DFT results

## NaNbN$_2$ (R$\bar{3}$m, No. 166), +1% [1$\bar{1}$00] uniaxial strain
DFT-PBE results
E$_{strain}$: 1.296 meV per atom
tension-positive uniaxial stress: 3.607 GPa

## ordered W$_{0.5}$Mo$_{0.5}$Se$_2$, sheet
DFT-PBE results
remark: without LO-TO splitting
top zone-centre optical mode: 331 1/cm

## Ba2TiSnO6 (Pmm2), +0.8% uniaxial strain along [001]
rigid-ion Morse (force field) results
remark: doubtful
cell volume per atom: 13.5 Å^3/atom

## Sb$_2$Te (Cmce, No. 64), at 6 GPa
DFT-r2SCAN results
electronic DOS in a window of about ±0.4 eV centered on the Fermi energy: 0.398 states/eV per atom

## Ga₂InAlAs₄ (P4̄m2), -0.75% strain applied along the [110] axis
MACE-MPA-0 (machine-learned potential) results
E$_{strain}$: 0.177 meV per atom
tension-positive uniaxial stress: -0.304 GPa

## Sn2WMoS8 (Pmm2), -3% biaxial strain in the (100) plane
rVV10 results
cell volume per atom: 20.7 Å^3/atom

## CuMgO₃ (R3̄)
SevenNet-0 (machine-learned potential) results
arithmetic mean of the Voigt and Reuss shear moduli: 47.82 GPa
VRH Young's modulus: 128.4 GPa
elastic tensor component C$_{11}$: 213.8 GPa
elastic tensor component C$_{12}$: 121.3 GPa
elastic tensor component C$_{13}$: 92.75 GPa
elastic tensor component C$_{33}$: 192.8 GPa

## SiO2 (P6422), +1.5% uniaxial strain along [1-100], other dimensions held
DFT-PBEsol results
mean nearest-neighbour distance: 1.622 Å
shortest Si–neighbor distance in the first coordination shell: 1.621 Å
longest Si–X distance (X = first-shell neighbor): 1.623 Å